DD-PBE0 gives a single O₂ molecule in an interstitial position in low-density (5.53 g/cm³) amorphous InGaZnO₄ (averaged over sites neighbouring voids) (remark: a learned potential made the glass; not checked against measurements; it may sooner change its charge at most sites; a lower hop is often missed; one hop doesn't show how mobile it is) a lowest single-hop barrier (charge 0, O2 moves to another place) of 1.62 eV.
DD-PBE0 predicts that the O₂ interstitial in amorphous In₂O₃ (averaged over sites neighbouring voids) (remark: a learned potential made the glass; not checked against measurements; it may sooner change its charge at most sites; a lower hop is often missed; one hop doesn't show how mobile it is; the sites that gave a value needn't be typical) has a lowest single-hop barrier (charge 0, O2 moves to another place) of 1.45 eV.
HSE06 gives an O vacancy in amorphous In-Ga oxide (In:Ga = 1:2) (mean over 12 sites with 1 In + 2 Ga around the O site) (remark: a learned potential made the glass; not checked against measurements) a lowest single-hop barrier (charge +2, the vacancy moves) of 0.90 eV.